Computed values

[r2SCAN on r2SCAN+rVV10 geometries] clean α-Al2O3(0001) slab, surface Al atom (bonded to 3 O, and to N of the adsorbate; 0.4 Å above the adsorbate-free surface's top heavy atom) beside intact adsorbed trisilylamine, at a coverage of 0.73/nm² (remark: at best metastable, as a reacted form is lower): net Bader charge of the aluminum atom in the ground state = 2.46 e, Bader charge on core-ionised Al, counting the hole's positive charge = 2.92 e
[r2SCAN on r2SCAN+rVV10 geometries] clean (10-10) surface of AlN, surface Al atom (bonded to 3 N, and to F of the adsorbate; 0.1 Å above the adsorbate-free surface's top heavy atom) beside reacted HF (split into F (on Al) and H (on N)), at a coverage of 1.08/nm² (remark: other products may be lower): net Bader charge of the aluminum atom in the ground state = 2.44 e, Bader charge on core-ionised Al, counting the hole's positive charge = 2.81 e
[r2SCAN on r2SCAN+rVV10 geometries] clean (110) surface of NiAl, Al atom (bonded to 3 N, and to Ni of the surface) of intact adsorbed Al(NMe2)3, at a coverage of 1.08/nm²: net Bader charge of the aluminum atom in the ground state = 2.28 e, Bader charge on core-ionised Al, counting the hole's positive charge = 1.86 e, screening electrons gained by the adsorbate with the core hole (Bader count, which overstates charge transfer) = 1.19